{"formula": "gaseous GaBr3(CO)⁺", "case": "doublet, cation of: tribromo(carbonyl)gallium", "xc": "ωB97X-D3(BJ)", "largest ∠Br–Ga–C [°]": 106}